Within PET-MAD-S 1.6 (machine-learned potential), the point defect Ta_Ti^0 in Ta3Ti2C5 (#166) (40-atom supercell, elemental reference states) is found to have a formation energy of 0.51 eV.
Within HSE06 hybrid DFT, a neutral B interstitial in FeCo5Al6 (Cmmm) (36-atom cell, from the pure elements) (remark: doubtful: it includes the strain energy of another functional's geometry) is found to have a formation energy of 3.37 eV.
Within DFT (PBEsol), a neutral N vacancy in Ni6In2N (Fm-3m) (36-atom cell, from the pure elements) is found to have a formation energy of 0.74 eV.
A neutral W-on-Se antisite (site 3 of 3) in W3VS5Se3 (Pm) (24-atom cell, from the pure elements) was studied in rVV10, where its formation energy equals 3.98 eV.
The point defect V_Hg^0 (next to 3 Se and 1 Te) in HgZnSeTe (#160) (32-atom supercell, elemental reference states) was studied in HSE06 hybrid DFT (remark: doubtful: it includes the strain energy of another functional's geometry), where its formation energy equals 2.77 eV.
The point defect V_In^0 (site 2 of 4) in In2AlPSb2 (#156) (48-atom supercell, elemental reference states) was studied in rev-vdW-DF2 (remark: doubtful: it includes the strain energy of another functional's geometry), where its formation energy equals 1.72 eV.
The point defect Cu_Ti^0 in TiAgCuAl (#99) (32-atom supercell, elemental reference states) was studied in DFT (PBEsol) (remark: doubtful), where its formation energy equals 0.54 eV.
The point defect Hf_i^0 in Hf2ZrTiO8 (#111) (24-atom supercell, elemental reference states) was studied in DFT (PBEsol), where its formation energy equals 2.44 eV.
Within DFT-LDA, the point defect V_Ge^0 (site 2 of 5) in Ge5Si (#4) (24-atom host supercell, Si-rich regime) (remark: doubtful: it includes the strain energy of another functional's geometry) is found to have a formation energy of 2.84 eV.
The point defect Cu_i^0 in TlIn4I5 (#71) (30-atom supercell, elemental reference states) was studied in vdW-DF-C09 (remark: doubtful: it includes the strain energy of another functional's geometry), where its formation energy equals 2.22 eV.
Within HSE06 hybrid DFT, a neutral Sn-on-Ag antisite (site 1 of 2) in Ag2SnSb (P21/m) (32-atom cell, from the pure elements) (remark: doubtful: it includes the strain energy of another functional's geometry) is found to have a formation energy of 0.50 eV.
The point defect Hg_S^0 (site 1 of 5) in CdHg3ZnS5 (#8) (30-atom supercell, elemental reference states) was studied in r2SCAN meta-GGA, where its formation energy equals 4.09 eV.
Within SCAN+rVV10, the point defect V_Au^0 in CsRbAuP (#38) (32-atom supercell, elemental reference states) (remark: doubtful: it includes the strain energy of another functional's geometry) is found to have a formation energy of 2.02 eV.
The point defect V_Ir^0 (next to 8 Al, 3 Cu and 3 Ir) in IrNi2CuAl4 (#25) (32-atom supercell, elemental reference states) was studied in DFT (PBEsol), where its formation energy equals 1.57 eV.
The point defect Al_Cu^0 (next to 4 Al, 6 Cu and 2 Ni) in NiCu5Al2 (#123) (32-atom supercell, elemental reference states) was studied in WC (remark: doubtful: it includes the strain energy of another functional's geometry), where its formation energy equals -0.48 eV.
Within r2SCAN+D4, the point defect V_F^0 in RbLiSiF6 (#149) (27-atom supercell, elemental reference states) is found to have a formation energy of 6.66 eV.